Computed values

When cubic Cd1 Cr4 Se8 (F-43m, No. 216) is calculated with r2SCAN, the plasma frequency is 0.87 eV, the rms Fermi velocity is 1.97 ×10⁵ m/s, the resistivity times mean free path is 156 ×10⁻¹⁶ Ω m² and the spin polarisation of current is 59 %.

We ran r²SCAN+rVV10 on BaAgInSe3 (P21/m) and found that its elastic constant (C11) is 47.6 GPa, its elastic constant (C12) is 27.6 GPa, its elastic constant (C13) is 34.1 GPa, its elastic constant (C22) is 81.0 GPa, its elastic constant (C23) is 37.6 GPa and its elastic constant (C33) is 87.5 GPa.

We ran r2SCAN on Rb3ZrF7 (Cm) and found that its nearest neighbours (Zr–F) is 2.08 Å and its nearest neighbours (Rb–F) is 2.72 Å.

We ran r²SCAN+U on orthorhombic Cr2 O8 Tc1 U1 (Cmmm, No. 65) and found that its distance to the next valence band of its spin is 0.56 eV.

We ran r²SCAN+rVV10 shifted to the HSE06 gap on trigonal Br6 K1 Na1 Te1 (P312, No. 149) and found that its refractive index at 589 nm (across c) is 2.27 and its refractive index at 589 nm (along c) is 2.26.

We ran r2SCAN on Cu2AlGeS4 (I-42m) and found that its field gradient Vzz (Cu) is -1.26 ×10²¹ V/m², its field gradient's asymmetry (Cu) is 0.00, its quadrupole coupling size (Cu) is 6.72 MHz, its highest NQR line (Cu) is 3.36 MHz, its field gradient Vzz (Al) is -0.40 ×10²¹ V/m² and its field gradient's asymmetry (Al) is 0.00.

We ran r²SCAN+U on cubic Ba1 Mn1 O6 Sr1 W1 (F-43m, No. 216) and found that its field gradient Vzz (W) is -0.04 ×10²¹ V/m², its field gradient's asymmetry (W) is 0.00, its field gradient Vzz (O) is 1.66 ×10²¹ V/m², its field gradient's asymmetry (O) is 0.52, its quadrupole coupling size (O) is 1.03 MHz and its highest NQR line (O) is 0.295 MHz.

When tetragonal Ag1 Zn1 (I4₁/amd, No. 141) is calculated with r2SCAN, the plasma frequency is 8.30 eV, the rms Fermi velocity is 14.1 ×10⁵ m/s, the resistivity times mean free path is 10.6 ×10⁻¹⁶ Ω m², the lowest plasma frequency is 6.06 eV, the highest plasma frequency is 9.21 eV and the resistivity times mean free path along best axis is 8.97 ×10⁻¹⁶ Ω m².

When NiIr (I41/amd) is calculated with r2SCAN, the bulk modulus is 295 GPa.

We ran r2SCAN on trigonal I1 Na1 O6 V1 (P312, No. 149) and found that its distance to the next valence band of its spin is 1.92 eV.

We ran r2SCAN on Sr5CaAg2 (Immm) and found that its mean Bader basin volume (Sr) is 31.4 Å³, its mean Bader basin volume (Ca) is 76.7 Å³ and its mean Bader basin volume (Ag) is 56.1 Å³.

We ran r2SCAN on tetragonal Ag3 Al4 Y2 Zn1 (P-4m2, No. 115) and found that its unscreened plasma energy of free electrons is 5.43 eV, its least unscreened plasma energy over polarisations is 5.10 eV, its lowest plasmon is 12.64 eV, its plasmonic quality −ε1/ε2 at 633 nm is 0.07, its sunlight absorbed by an opaque piece is 38 % and its daylight through a 10 nm film is 36 %.

When Sr2MoO5 (P1) is calculated with r2SCAN, the electron mass (along a) is 1.8 m_e, the electron mass (at 10° from b) is 16 m_e and the electron mass (at 10° from the normal to the ab plane) is 40 m_e.

When Zr5GaSn3 (P63/mcm) is calculated with r2SCAN, the resistivity times mean free path along worst axis is 34.5 ×10⁻¹⁶ Ω m².

When monoclinic Ag1 Au1 Mg4 (C2/m, No. 12) is calculated with r2SCAN, the states at the Fermi level is 0.27 per eV per atom.

When FeSn3 (Cmce) is calculated with r2SCAN, the magnetisation is 0.29 T and the spin polarisation at Fermi level is -7 %.